DFT results

Formula	Space group	System	Functional	Surface energy σ [J/m²]
Sc2Zr5O13 (3-2-12)	R3, rhombohedral	-	r2SCAN	1.06
TiPt8	I4/mmm	(411) surface	r2SCAN	2.00